Simulation summary

MACE-MPA-0 (machine-learned potential) run on orthorhombic NaAgSe (Cmme, No. 67) (remark: doubtful: it relaxed to a cell whose proportions differ from the given one's by over 8%) finished: mean atomic volume = 28.3 Å3/atom